Simulation summary

compound & symmetry & method & result \\
\hline
Rb$_4$IBr$_3$ & No. 65 & HSE & calculated least direct gap 5.02 eV; calculated band gap with spin-orbit coupling 4.77 eV; calculated least direct gap with spin-orbit coupling 4.77 eV \\
Y$_7$FeBr$_{12}$ (yttrium iron bromide) & No. 2 & HSE & calculated least direct gap 0.50 eV \\
Rb2AgInAs2 & Ibam & HSE & calculated least direct gap 0.90 eV; calculated band gap with spin-orbit coupling 0.78 eV \\
Ba$_3$YMo$_2$O$_9$ (barium yttrium molybdenum oxide) & No. 12 & HSE & calculated least direct gap 1.24 eV \\
Pb$_2$BrCl$_3$ & No. 156 & HSE & calculated least direct gap 3.70 eV; calculated band gap with spin-orbit coupling 3.05 eV; calculated least direct gap with spin-orbit coupling 3.16 eV \\
AgPdCl$_6$ (silver palladium chloride) & No. 15 & HSE & calculated least direct gap 1.30 eV \\
Rb2AgHg2Cl8 & C2/m & HSE & calculated least direct gap 1.68 eV; calculated band gap with spin-orbit coupling 1.67 eV \\
BaAg2F8 & I422 & HSE & calculated least direct gap 3.87 eV; calculated band gap with spin-orbit coupling 3.74 eV \\
Na3P3O9·6H2O & P-1 & HSE & calculated least direct gap 7.14 eV; calculated band gap with spin-orbit coupling 7.11 eV \\
ZnKPS$_4$ & No. 11 & HSE & calculated least direct gap 3.25 eV; calculated band gap with spin-orbit coupling 3.17 eV \\
Sr$_4$LiB$_3$N$_6$ & No. 229 & HSE & calculated least direct gap 4.17 eV; calculated band gap with spin-orbit coupling 3.20 eV \\
Ni$_2$CoMn$_3$P$_6$O$_{24}$ & No. 1 & r2SCAN+U & calculated least direct gap 0.81 eV \\